RPBE run on substitutional Al on Co sites at the CoSi(001)/TiN(111) interface (B20 CoSi, N-terminated TiN), area per solute 1.15 nm², supercell with 6:15 surface cells, rotation angle 0°, in-plane strains in TiN of 1.5% and -2.4% (remark: not checked against measurements; an idealized interface, with no sites tried inside the TiN; the host has moments that may be an artifact; the interface was relaxed in a higher electronic state; the solute relaxes over 1 Å off that site) finished: impurity segregation energy at the most favourable site with respect to a substitutional lattice site in bulk CoSi (negative = exothermic) = -1.91 eV